Simulation summary

[WC] tetragonal Au2Ag3Cu3 (space group P4mm, #99): density of states within about 0.4 eV of the Fermi level = 0.259 states/eV per atom
[PBEsol] rhombohedral InGa6As2Sb5 (space group R3m, #160), neutral Sb on the As site (next to 1 Ga and 3 In), 42-atom supercell, elemental reference states: formation energy = 0.44 eV
[LDA] Co, (110)-oriented film, thickness t ≈ 9 Å: density of states within about 0.2 eV of the Fermi level = 1.181 states/eV per atom, spin polarisation near the Fermi level = -67.56 %, largest spin moment on one atom = 1.801 μB
[PBEsol] orthorhombic Hf3Co2Ge3 (space group Cmcm, #63), (001) surface, thickness t = 19.7 Å: density of states within about 0.2 eV of the Fermi level = 0.709 states/eV per atom
[revPBE] cubic ZnTe, neutral Te monovacancy, zinc-rich, 32 atoms/cell (remark: doubtful: it includes the strain energy of another functional's geometry): formation energy = 2.06 eV
[rev-vdW-DF2] rhombohedral CrSiTe3 (space group R-3, #148), ultrathin sheet, 1 monolayer: mean distance to the nearest neighbour = 2.536 Å, height between the outermost atoms = 3.447 Å, lattice constant a = 6.784 Å
[PBE] rhombohedral Mg2InGa3O8 (space group R-3m, #166): volume = 11.4 Å³/atom
[PBEsol] Sc2MgS4 (space group Fd-3m): shear modulus (Hill average) = 24.67 GPa, Young's modulus (Hill average) = 66.73 GPa, elastic constant C11 = 94.81 GPa, elastic constant C12 = 65.77 GPa, elastic constant C44 = 35.18 GPa
[rev-vdW-DF2] tetragonal YScPb (space group I4/mmm, #139), (100) surface, thickness t = 4.5 Å: calculated band gap = 0.00 eV
[r2SCAN] trigonal MgZn5Se3Te3 (space group P3m1, #156), neutral H in an interstitial position, 36-atom host supercell (remark: doubtful): net spin moment of the cell = 0.163 μB, largest spin moment on one atom = 0.022 μB
[PBEsol] orthorhombic In2GaAsSb2 (space group Imm2, #44), (010) surface, thickness t = 6.7 Å: calculated band gap = 0.00 eV
[PBE+D3(BJ)] trigonal WSSe (space group P-3m1, #164), ultrathin sheet, 2 ML: mean electron effective mass = 0.57 m_e
[HSE06] zinc-blende AlAs (space group F-43m), (110) surface, 16.1 Å film: ionization energy = 5.82 eV; vs measured: AlAs (F-43m): ionisation energy 6 eV
[PBE] tetragonal ordered KCl0.5Br0.5 (space group P4/mmm, #123), (110) surface, thickness t = 13.1 Å: surface energy = 0.10 J/m2
[LDA] ε-Cu3Sn (space group Pmmn), (100) surface, 8.5 Å film (remark: doubtful: it includes the strain energy of another functional's geometry): surface energy = 1.24 J/m2
[PBE] β-Si3N4, O atom occupying a N lattice site (site 1 of 2), site fraction 1/16 (remark: doubtful): net spin moment of the cell = 0.108 μB, largest spin moment on one atom = 0.006 μB
[PET-OMat-S+D3(BJ) (machine-learned potential)] WMoO4 (space group P-6m2): shear modulus (Hill average) = 62.14 GPa, Young's modulus (Hill average) = 161.6 GPa, elastic constant C11 = 543.8 GPa, elastic constant C12 = 198.8 GPa, elastic constant C13 = 8.05 GPa, elastic constant C33 = 111.4 GPa
[PBEsol] tetragonal TiTaO4 (space group I41md, #109), (110) surface, thickness t = 4.7 Å: surface energy = 1.18 J/m2
[PBE] CuO (space group P42/mmc), (101) surface, 5.1 Å film: density of states within about 0.2 eV of the Fermi level = 0.719 states/eV per atom
[WC] monoclinic AlGaP2O8 (space group C2, #5) (remark: doubtful: it includes the strain energy of another functional's geometry): formation energy = -2.43 eV/atom
[PBEsol] α-Ti, (0001) surface, thickness t = 4.6 Å: mean distance to the nearest neighbour = 2.635 Å, distance between the film's outermost nuclei = 2.035 Å, shortest distance between two atoms = 2.635 Å
[PET-OMat-S (machine-learned potential)] HfPdSi (space group Pnma), neutral Si vacancy, 24-atom cell, from the pure elements: formation energy = 2.71 eV
[LDA] hexagonal Gd2O3, N atom occupying an O lattice site (4-fold site), 5.56% N doping: net spin moment of the cell = 83 μB, largest spin moment on one atom = 6.776 μB
[LDA] orthorhombic Ga2AlP3 (space group Imm2, #44): calculated smallest direct gap = 1.732 eV